When ErFe4Ge2 in Pnnm, orthorhombic is calculated with r²SCAN, the site-projected moment m(Er), neglecting 4f moments is -0.10 μB and the site-projected moment m(Ge), neglecting 4f moments is -0.05 μB.